Simulation summary

According to LDA, Hg2S2Se5Te3Zn8 (space group C2) has an E_form of -0.52 eV/atom. According to PBEsol, RuCo3Cu (space group R3m) has a net magnetic moment μ of 0.91 μ_B/atom. According to r2SCAN, the (001) surface of LiInF3 (space group P-1) (13.2 Å film) (remark: doubtful: it includes the strain energy of another functional's geometry) has an E_surf of 1.32 J m-2. According to PBEsol, Ca substituting for Ag in Ag2Cr2O7 (space group C2/m) (1 in 6) has a computed largest energy gap near the Fermi level of 0.770 eV and a computed highest occupied to lowest unoccupied eigenvalue gap of 0.000 eV. At the optPBE-vdW level, the (11-20) facet of RuCo3 intermetallic (space group P-6m2) (3.8 Å film) shows a net magnetic moment μ of 1.30 μ_B/atom. At the HSE06 level, the (10-10) facet of manganese copper germanide (Mn3Cu4Ge2) (space group P-62m) (17.9 Å film) shows a WF of 4.24 eV. According to r2SCAN, Hf2TaNi intermetallic (space group P4/mmm) has an E_form of -0.16 eV/atom. At the PBEsol level, the point defect Mo_Ta in tantalum carbide (TaC) (space group P63/mmc) (1 in 18) shows a substitution energy of 0.74 eV.